First-principles data

Calculations on Ca$_{2}$GaGeN (space group P2$_{1}$/m) with r2SCAN meta-GGA yield a phonon free energy at 50 K of 40 meV atom⁻¹, a phonon free energy at 100 K of 37 meV atom⁻¹, a phonon free energy at 200 K of 22 meV atom⁻¹, a phonon free energy at 298 K of -4 meV atom⁻¹, a phonon free energy at 600 K of -123 meV atom⁻¹ and a phonon free energy at 1000 K of -340 meV atom⁻¹.
Calculations on SrAg$_{2}$F$_{8}$ (space group I422) with r2SCAN meta-GGA yield a phonon free energy at 50 K of 47 meV atom⁻¹, a phonon free energy at 100 K of 43 meV atom⁻¹, a phonon free energy at 200 K of 27 meV atom⁻¹, a phonon free energy at 298 K of 1 meV atom⁻¹, a phonon free energy at 600 K of -117 meV atom⁻¹ and a phonon free energy at 1000 K of -330 meV atom⁻¹.
With r2SCAN meta-GGA, we obtain for Zr4O5N2 (space group I4cm) a phonon free energy at 50 K of 70 meV atom⁻¹, a phonon free energy at 100 K of 69 meV atom⁻¹, a phonon free energy at 200 K of 62 meV atom⁻¹, a phonon free energy at 298 K of 48 meV atom⁻¹, a phonon free energy at 600 K of -31 meV atom⁻¹ and a phonon free energy at 1000 K of -190 meV atom⁻¹.
Calculations on low-temperature Ru$_{2}$Ge$_{3}$ with r2SCAN meta-GGA yield a phonon free energy at 50 K of 36 meV atom⁻¹, a phonon free energy at 100 K of 33 meV atom⁻¹, a phonon free energy at 200 K of 17 meV atom⁻¹, a phonon free energy at 298 K of -9 meV atom⁻¹, a phonon free energy at 600 K of -131 meV atom⁻¹ and a phonon free energy at 1000 K of -352 meV atom⁻¹.
With r²SCAN+U, we obtain for BaMn$_{2}$(PO$_{4}$)$_{2}$ (space group R$\bar{3}$) a phonon free energy at 50 K of 81 meV atom⁻¹, a phonon free energy at 100 K of 79 meV atom⁻¹, a phonon free energy at 200 K of 69 meV atom⁻¹, a phonon free energy at 298 K of 53 meV atom⁻¹, a phonon free energy at 600 K of -31 meV atom⁻¹ and a phonon free energy at 1000 K of -195 meV atom⁻¹.
With r²SCAN+U, we obtain for ZnFeAlO4 (space group Imma) a phonon free energy at 50 K of 74 meV atom⁻¹, a phonon free energy at 100 K of 73 meV atom⁻¹, a phonon free energy at 200 K of 67 meV atom⁻¹, a phonon free energy at 298 K of 55 meV atom⁻¹, a phonon free energy at 600 K of -18 meV atom⁻¹ and a phonon free energy at 1000 K of -170 meV atom⁻¹.
Calculations on Li$_{2}$PtH$_{6}$ (space group Fm$\bar{3}$m) with r2SCAN meta-GGA yield a phonon free energy at 50 K of 152 meV atom⁻¹, a phonon free energy at 100 K of 150 meV atom⁻¹, a phonon free energy at 200 K of 142 meV atom⁻¹, a phonon free energy at 298 K of 129 meV atom⁻¹, a phonon free energy at 600 K of 63 meV atom⁻¹ and a phonon free energy at 1000 K of -66 meV atom⁻¹.
With r²SCAN+U, we obtain for TlCrP$_{2}$O$_{7}$ (space group P2$_{1}$/c) a phonon free energy at 50 K of 89 meV atom⁻¹, a phonon free energy at 100 K of 87 meV atom⁻¹, a phonon free energy at 200 K of 77 meV atom⁻¹, a phonon free energy at 298 K of 61 meV atom⁻¹, a phonon free energy at 600 K of -20 meV atom⁻¹ and a phonon free energy at 1000 K of -179 meV atom⁻¹.